- Th(111)/CaTa$_4$O$_{11}$(11$\bar{2}$0) stack: r²SCAN+rVV10 shortest distance across the interface 2.23 Å, interfacial dipole shift -0.809 eV
- Fm-3m KCl(110) on R-3m RbYS2(10-14): r²SCAN+rVV10 with HSE06 band edges valence band offset of KCl with respect to RbYS$_2$ -2.14 eV, conduction band offset of KCl with respect to RbYS$_2$ 1.23 eV
- NiPt on amorphous ZrO2: r2SCAN (remark: a learned potential made the glass; this method failed a lab check: effective work function on HfO₂) effective work function (EWF) 4.83 eV
- monoclinic HfO$_2$(11$\bar{1}$)/RuTe$_2$(100) stack: r²SCAN+rVV10 interfacial work of separation 0.394 J m-2, shortest distance across the interface 2.53 Å, interfacial dipole shift 0.109 eV
- TiO$_2$(112) [I4$_1$/amd]/Ag$_2$ZnSnS$_4$(001) stack: r²SCAN+rVV10 interfacial work of separation 0.419 J m-2, shortest distance across the interface 2.35 Å, interfacial dipole shift 0.321 eV
- MoTeS on Mo0.5W0.5Te2: r²SCAN+rVV10 interfacial binding energy (E$_b$) 18.0 meV Å⁻², vertical distance between the layers 3.56 Å, dipole-induced potential step at the interface 0.221 eV
- Cu(110)/BaB$_2$O$_4$(11$\bar{2}$0) stack: r²SCAN+rVV10 (remark: this method failed a lab check: work of separation) interfacial work of separation 0.794 J m-2
- MgF$_2$(110) deposited on CaF$_2$(111), coincidence cell 2: r²SCAN+rVV10 with HSE06 band edges valence band offset of MgF$_2$ with respect to CaF$_2$ -0.776 eV, conduction band offset of MgF$_2$ with respect to CaF$_2$ -0.637 eV